Calculated properties

r2SCAN+rVV10 gives the monoclinic C$_2$H$_6$CdO$_6$(010) surface (P2$_1$/c) (outermost layer HO, subsurface O, from the bulk band edges) a VBM depth below vacuum of 7.28 eV.